Within PBEsol ΔSCF on r2SCAN+rVV10 geometries, a surface Ta atom (bonded to 5 N, and to C of the adsorbate; 0.7 Å below the adsorbate-free surface's top heavy atom) beside reacted SiMe3(NHSiMe3) (split into C3H10NSi (on Ta) and C3H9Si (on Ta)) on clean cubic TaN(100) in a distorted geometry (surface coverage 0.65 nm⁻²) (remark: its lab check passed, but had no case like this; the thin slab distorts; the surface is metastable, as it has a lower form; the slab is probably too thin, so it may be 0.4 eV off; other products may be lower) is found to have a ΔBE(Ta 4f7/2) vs. the substrate peak of -0.12 eV.
Within HSE06 ΔSCF on r2SCAN+rVV10 geometries, a Ta atom (in Cl3HOTa; bonded to O and 3 Cl, and to 2 O of the surface) of the adsorbed product of the step O-TaCl4* + H2O → O-TaCl3(OH)* + HCl (earlier: TaCl5 binds at O-H and loses Cl as HCl) on amorphous InGaZnO4 with 6.9 OH per nm² (coverage 0.86 per nm²) (remark: not checked against measurements; one small patch, and a learned potential made the glass; the surface is metastable, as it has a lower form; the product may have lower forms; less sure, as electrons probably drifted into a level that the hole pulls down; less sure for a transition metal in a compound) is found to have a Ta 4f7/2 binding energy shift relative to Ta bonded to 5 Cl in gas-phase TaCl5 of -1.97 eV.
Within HSE06 ΔSCF on r2SCAN+rVV10 geometries, a Ta atom (in a molecule with no bond to the surface; bonded to 5 N) of intact adsorbed Ta(NMe2)5 on a-SiO2 (4.1 OH/nm²) (surface coverage 0.69 nm⁻²) (remark: not checked against measurements; one small patch, and a learned potential made the glass; the surface is metastable, as it has a lower form; at best metastable, as a reacted form is lower; less sure for a transition metal in a compound) is found to have a core-level Ta 4f7/2 binding-energy shift (relative to Ta bonded to 5 N in gaseous Ta(NMe2)5) of 0.06 eV.